[B2GP-PLYP-D3(BJ)//ωB97X-D3(BJ)] the gas-phase dissociative electron attachment e⁻ + Htriaz → CH3CHNNNHCH(CH3)2 + CH3⁻, parent molecule: 1,3-diisopropyltriazene (remark: not checked against measurements): minimum energy thermochemically required for the reaction at 0 K = 3.02 eV
[HSE06 on r²SCAN geometries] amorphous InGaZnO4, In atom (bonded to 5 O; 2.52 Å from the defect) at interstitial H (charge +1; as a hydroxyl; nearest metals In at 2.5 Å, Ga at 2.6 Å, Ga at 2.7 Å, Zn at 2.7 Å and In at 3.0 Å) (remark: such values missed their lab check, which had only other elements; a learned potential made the glass): ¹¹⁵In nuclear quadrupole coupling constant (C_Q) = 226 MHz
[r²SCAN+rVV10] β-Si3N4(0001) with 6.0 OH and 6.0 NH per nm², reaction O-H* + Hf(NO3)4 → O-Hf(NO3)3* + HNO3, 1.50 nm² cell (remark: not checked against measurements; the slab has a lower form): reaction energy from the separated reactants to the adsorbed products = -0.79 eV, overall energy change of reaction from isolated reactants to isolated products = 0.02 eV, reaction energy between isolated reactants and isolated products, surface annealed = -0.08 eV, product desorption energy = 0.80 eV
[harmonic transition-state theory on rev-vdW-DF2] COOH_ads → CO2_ads + H_ads on aluminum-terminated theta-phase CuAl2(001) (remark: this method missed its lab check on barriers): log10 of the rate constant of the forward reaction in s⁻¹ at 200 °C = 5.6, log10 of the rate constant of the forward reaction in s⁻¹ at 300 °C = 6.9, log10 of the rate constant of the forward reaction in s⁻¹ at 400 °C = 7.7, log₁₀(k_−1/s⁻¹), reverse step, per site with θ = 1 for each reacting adsorbate, T = 300 °C = 0.1
[ωB97M-V/C-PCM//B3LYP-D4] the aqueous cleavage of the Si-O bond of Si(CH3)(OH)2-OSiH3 (a cluster model of a low-k organosilicate) by water (helped by HF), 3 further explicit waters, etchant at 1 mol/L, an alternative to the lowest path found, associative path (remark: this method missed its lab check): ΔG‡ at 25 °C (maximum rise in G from the reactants or any prior minimum) = 106.3 kJ mol⁻¹
[r2SCAN] Pd2Si [P-62m], free-standing 0.19 nm thick (0001) film, 1 atomic layer, both faces Pd/Si-terminated and cut 1.75 Å above the next Pd/Si layer, 300 K, current along [11-20] (remark: not checked against measurements): ballistic Landauer conductance per unit width at μ − E_F = -0.2 eV = 2.78 G₀/nm, ballistic Landauer conductance per unit width at μ − E_F = -0.1 eV = 2.90 G₀/nm, ballistic Landauer conductance per unit width at μ − E_F = +0.1 eV = 3.40 G₀/nm, ballistic Landauer conductance per unit width at μ − E_F = +0.2 eV = 4.06 G₀/nm
[LAK on r²SCAN geometries] amorphous In-Ga-Zn oxide (In:Ga:Zn = 2:1:2), O atom (bonded to 2 In and 1 Ga; 2.76 Å from the defect) at an O vacancy holding two H (charge 0; as two H on metals; the missing O was bonded to 3 In and 1 Ga; nearest metals Ga at 1.9 Å, In at 2.3 Å, In at 2.6 Å, In at 2.6 Å and Ga at 3.3 Å) (remark: such values missed their lab check; a learned potential made the glass): oxygen-17 quadrupolar coupling C_Q = 5.27 MHz
[RPBE on rescaled r²SCAN geometries] Mo2N [I41/amd] (remark: not checked against measurements): area-normalized bulk ballistic conductance G_bal/A along [110] at 300 K = 0.903 ×10¹⁵ S/m²